We ran PBEsol on orthorhombic Mo2Ru2CoIrSi6 in Fmm2 and found that its bulk modulus is 206 GPa.
We ran LAK on orthorhombic Ta3Rh5 in Cmmm (under biaxial strain of +0.8% in the (001) plane) and found that its density of states within about 0.2 eV of the Fermi level is 0.633 states/eV per atom.
We ran SevenNet-l3i5 (machine-learned potential) on monoclinic Ag2In2Se3Te in C2 and found that its formation energy is -0.39 eV per atom.
We ran r2SCAN+D3(BJ) on hexagonal KBrCl2 in P63/mmc (remark: without LO-TO splitting) and found that its highest zone-center phonon is 305 cm⁻¹.
When orthorhombic CoPtSi2 in Pmc21 is calculated with PBEsol, the phonon-limited resistivity at 300 K is 28.3 μΩ cm.
We ran MS-PBEl on SrLaFe2O6 in Fm-3m and found that its volume is 11.5 Å³ per atom.
We ran MS-PBEl on monoclinic MgSbO2F in P21/m and found that its hole mass (harmonic mean over directions) is 1.694 m_e.
When monoclinic KRbI2O6 in Pm is calculated with HSE12s, the calculated smallest direct gap is 4.156 eV.
We ran HSE06 on rhombohedral LiAgTa2O6 in R3 (remark: doubtful) and found that its hole mass (harmonic mean over directions) is 1.685 m_e.
We ran r2SCAN on BeCd3S3Se in P3m1 (at 1 GPa) and found that its lattice constant a is 3.973 Å, its lattice constant c is 13.46 Å, its density is 4.706 g/cm³, its mean distance to the nearest neighbour is 2.403 Å and its mean distance from the Be site to its 4 nearest neighbours is 2.321 Å.
When rhombohedral Hg2Zn3S5 in R3m is calculated with SevenNet-l3i5 (machine-learned potential), the volume is 22.8 Å³ per atom.
When tetragonal SrRhSn in P4/nmm (uniaxial strain ε = +3% along [110]) is calculated with PBEsol, the lowest optical phonon at the zone centre (negative if imaginary) is 71.37 cm⁻¹.
When AgZnVO4 in I-4 (-0.8% biaxial strain in the (100) plane) is calculated with LDA, the calculated band gap is 1.87 eV.
When Ga2CS in I-42d (-3.6% biaxial strain in the (100) plane, other dimensions held) is calculated with HSE06, the calculated smallest direct gap is 2.273 eV.
We ran r2SCAN on tetragonal GaAlN2 in P4/nmm (under biaxial strain of +1.6% in the (001) plane) and found that its strain normal to the (001) plane is -1.381 %.
When monoclinic Na3AlAsP in C2/m is calculated with PBEsol, the formation energy is -0.50 eV per atom.
When trigonal NaLiGeF6 in P312 is calculated with PET-MAD-S 1.6 (machine-learned potential), the lowest optical phonon at the zone centre (negative if imaginary) is 131.8 cm⁻¹.
When orthorhombic Cs2PtCl2Br2 in Pmm2 (under biaxial strain of -2% in the (001) plane) is calculated with TPSS, the calculated smallest direct gap is 1.995 eV.
When CdZn3W4O16 in P2 (+2% biaxial strain in the (100) plane, other dimensions held) is calculated with r2SCAN+D3(BJ)-ATM, the mean electronic relative permittivity is 4.704 and the long-wavelength refractive index (mean over directions) is 2.169.
We ran HSE06 on orthorhombic FeRuB2 in Imm2 and found that its formation energy is 0.02 eV per atom.
We ran GW (G0W0@PBEsol) on trigonal InAlSb2 in P3m1 (under biaxial strain of -0.75% in the (0001) plane) and found that its calculated smallest direct gap is 0.944 eV.
We ran PBEsol on L12 TiPd3 (under biaxial strain of -0.75% in the (111) plane) and found that its mean Fermi velocity is 2.121 10⁵ m/s, its energy relative to the unstrained cell is 2.195 meV/atom and its mean in-plane stress, positive in tension is -3.314 GPa.
We ran rVV10 on LaH2I in R-3m and found that its volume is 21.0 Å³ per atom.
We ran PBEsol on orthorhombic ZrSnGe2O8 in Imm2 and found that its electron effective mass is 0.28 electron masses.